Calculated properties

When a neutral Mn vacancy in TiMn2O6 (space group P-31m) (27-atom cell) is calculated with PBEsol+DMFT (remark: not the ground state), the largest local d moment surviving at long times in the paramagnet is 2.841 μ_B and the maximum equal-time d-shell moment is 3.078 μ_B. When substitutional La on the Ca site (La_{Ca}) in Sr2Ca6Ir (space group Fm-3m, cubic) (substituted fraction x = 1/24) is calculated with BLYP, the D(E) averaged from about 0.4 eV below to about 0.4 eV above EF is 0.799 states/eV per atom. We ran r2SCAN+SOC on the (100) surface of CaMgIn (space group P4/nmm) (4.4 Å film) and found that its D(E) averaged from about 0.2 eV below to about 0.2 eV above EF is 0.703 states/eV per atom. We ran PET-OMat-S (machine-learned potential) on a neutral vacancy on the Zn sublattice (V_{Zn}) (site 1 of 4) in Mg3ScZn8 (space group P3m1, trigonal) (supercell size: 36 atoms, reference: pure elements) and found that its E_f is 0.66 eV.